HfO8Zr3 in #1; r²SCAN; computed band gap 4.18 eV
O8PbSiSn2 in #5; HSE06@PBE; computed band gap 1.75 eV
Ta2NbSi6 in C222, +1.5% biaxial strain in the (001) plane; GGA-PBEsol; computed band gap 0.00 eV
MoSSe, sheet; HSE06@PBE; computed band gap 2.11 eV
wurtzite zinc monoxide; GW (G₀W₀@PBE); computed band gap 1.81 eV; vs experimental value: band gap 3.2 eV (300 K)
rhombohedral caesium germanium chloride in #160, +1.5% (0001) biaxial strain, out-of-plane dimension fixed; WC; computed band gap 1.35 eV
GeN4Si2 in #160, +2.4% axial strain in the [1-100] direction; AM05; computed band gap 2.32 eV
MoS4Sn in #187; HSEsol; computed band gap 0.54 eV